Within RPBE//r2SCAN+rVV10, the reaction O-H* + SiH3(NSi2H6) → O-SiH3* + disilazane (first ligand exchange) on OH-covered a-SiO2 with 4.1 OH nm⁻² (1.45 nm² cell) (remark: r2SCAN+rVV10 missed its lab check on barriers; one patch of a glass that a learned potential made) is found to have an activation barrier relative to the adsorbed state of 0.52 eV, a saddle-point energy relative to the separated reactants of 0.86 eV, an energy barrier of the reverse surface reaction, from adsorbed products of 1.03 eV and an overall activation energy, largest rise from any state to a later one, with desorption included of 0.86 eV.
Within transition-state theory on optB88-vdW//r2SCAN+rVV10, the reaction O-H* + Hf(NEtMe)4 → O-Hf(NEtMe)3* + HNEtMe (Hf(NEtMe)4 = tetrakis(ethylmethylamido)hafnium) on amorphous Al2O3 film surface with an areal OH density of 7.2/nm² (2.22 nm² cell, gas at 10 Pa) (remark: r2SCAN+rVV10 missed its lab check on sticking probabilities; an upper limit; no saddle was found; one patch of a glass that a learned potential made; the slab has a lower form; with estimated vibrations) is found to have a log10 of the reaction probability per surface collision at 250 °C of 0.0.
wurtzite GaN co-doped with Zn (8.33% of cation sites) and Zr (8.33% of cation sites) ((0001) film at -2% biaxial strain, one quasi-random Ga40Zn4Zr4N48 cell, single domain) was studied in r2SCAN+rVV10 (remark: not checked against measurements), where its stiffness tensor element c11 equals 353 GPa, its stiffness tensor element c12 equals 164 GPa, its stiffness tensor element c13 equals 118 GPa, its stiffness tensor element c33 equals 375 GPa and its stiffness tensor element c44 equals 77 GPa.
gaseous SeBr3⁻ (singlet, anion of: selenium tribromide) was studied in ωB97X-D3(BJ), where its vibrational zero-point energy equals 0.057 eV.
an adlayer of Cp on Si-terminated tetragonal MoSi2(112) (1.24 nm² cell) was studied in RPBE//rev-vdW-DF2 (remark: not checked against measurements; the surface itself rearranges; a forced packing, past saturation), where its ΔE_f per adsorbate at 5.6 nm^-2 vs. CH4(g) and H2(g), mean equals 7.70 eV.
The Mo-F pair (Mo on Cu's site and F on Cu's site) in Cu (Fm-3m) (108-site supercell, 4.14 Å apart, on lattice sites 3.57 Å apart, sharing no host neighbours) was studied in r²SCAN, where its minimum F-Cu distance equals 2.23 Å and its off-center displacement of F equals 0.56 Å.
the gas-phase dissociative ionization e⁻ + Ta(NEt2) → Ta + NEt2⁺ (rearranged) + 2 e⁻ was studied in r2SCAN-D4//ωB97X-D3(BJ) (remark: not checked against measurements; an atom's spin-orbit lowering may be too small), where its minimum energy thermochemically required for the reaction at 0 K equals 8.91 eV.
Within CCSD(T)//ωB97X-D3(BJ), the gas-phase ion-pair formation e⁻ + Me2S → SMe⁻ + CH3⁺ + e⁻ (parent molecule: dimethyl sulfide) (remark: not checked against measurements) is found to have a minimum energy thermochemically required for the reaction at 0 K of 11.07 eV.
An In atom (bonded to 5 O at 2.11 to 2.15 Å) in a-InGaZnO4 at a low density of 5.53 g/cm³ (defect-free, quenched sample 6) was studied in HSE06 on r2SCAN geometries (remark: such values missed their lab check, which had only other elements; a learned potential made the glass), where its C_Q (e²qQ/h) of ¹¹⁵In equals 197 MHz.
Within LDA, Lu-doped wurtzite Al0.83Sc0.17N with Lu on 4.17% of cation sites (stress-free, one quasi-random Al38Sc8Lu2N48 cell) (remark: the same calculation in r2SCAN+rVV10 missed its lab check) is found to have a piezoelectric coupling coefficient k_t^2 of 15.1 %.
a Ga dangling bond (backed by two As and one O) with added H near the interface of Al2O3 on cation-terminated In0.5Ga0.5As(001) (0.3 Å into the In0.5Ga0.5As from interface 2, the lower cation-terminated (001) face of In0.5Ga0.5As against Al2O3) was studied in HISS (remark: one site in one model; a lower structure may be missing; not checked against measurements), where its E_b(H) at constant q = 0 (vs. free H atom, E_b > 0 means bound) equals 3.14 eV, its binding energy of H in the p-type limit (E_F at the In0.5Ga0.5As VBM, free-atom reference, positive if bound) equals 1.75 eV, its energy cost of removing the bound H as a free atom with E_F at mid-gap of In0.5Ga0.5As equals 2.17 eV and its energy gain on capture of a neutral H atom from vacuum (Fermi level at the In0.5Ga0.5As conduction-band minimum, positive if exothermic) equals 2.59 eV.
An ordered monolayer of the sulfonic acid C6H6O3S (R-SO3H → RSO3* + ½ H2, R = phenyl) on clean tungsten (110) surface (4.72 molecules per nm², 2 per cell) was studied in rev-vdW-DF2 (remark: not checked against measurements), where its reaction energy per molecule relative to the uncoated surface and gas-phase molecules (negative = favorable) equals -2.84 eV, its SAM formation energy per area vs the unfunctionalized surface and gas-phase precursor (favorable when negative) equals -13.4 eV/nm² and its work function of the bare surface equals 5.07 eV.
The reaction Si-C + HF → Si-F + H-C of one molecule with one Si-C bond in hydrogenated a-SiCN containing 39 atom % H (Si36N22C28H54 supercell) (at one 1.89 Å bond picked as typical, with the attacked Si bonded to 3 N and 1 C, and the leaving C to 2 H and 2 Si at angles of 107°, 110° and 115° to the bond) was studied in PBE0-D3(BJ) on r2SCAN+rVV10 geometries (remark: barely checked against measurements; the glass is a bond-switching model; probably about 0.2 eV too low, to judge by coupled cluster on molecules), where its saddle-point energy (isolated molecule + pristine glass taken as zero) equals 1.89 eV and its barrier to reaction from the molecule's energetically most favourable state beside the bond equals 2.19 eV.
Within HSE, the fluorine-on-oxygen substitutional defect in amorphous indium-gallium-zinc oxide (In:Ga:Zn molar ratio of 2:1:3) (at an O site originally bonded to Zn at 1.94 Å, Zn at 1.97 Å, In at 2.12 Å, In at 2.27 Å) (remark: a learned potential made the glass; not checked against measurements; one site in one model) is found to have an O-vacancy filling reaction energy vs. ½F2 (q_empty = 0, q_filled = +1, E_F at CBM, favorable below zero) of -4.18 eV and an O-vacancy filling reaction energy vs. ½F2 (q_empty = +2, q_filled = +1, E_F at CBM, favorable below zero) of -3.87 eV.
Within HSE06 on r2SCAN+rVV10 geometries, the 180° domain wall on the (10-10) plane in wurtzite ZnO (the zigzag inversion boundary IDB*, at -3% biaxial strain across the polar axis) (remark: not checked against measurements; small changes of the gap are unreliable) is found to have a calculated energy band gap (of a single domain, on the supercell's k-mesh) of 2.50 eV, a calculated energy band gap (with the walls, on the supercell's k-mesh) of 2.50 eV, a valence-band edge shift with respect to the single domain of 0.05 eV and a change in conduction band minimum from the single-domain value of 0.05 eV.
an isolated pair of neutral Ga and Ge atoms (lowest electronic state found, classical scattering by the repulsive part of the potential, by centre-of-mass energy) was studied in scalar-relativistic PBE0 (remark: not checked against measurements), where its transport cross-section σ_tr at E = 100 eV equals 3.67 Å², its transport cross-section σ_tr at E = 300 eV equals 2.34 Å², its transport cross-section σ_tr at E = 1000 eV equals 1.30 Å² and its transport cross-section σ_tr at E = 3000 eV equals 0.662 Å².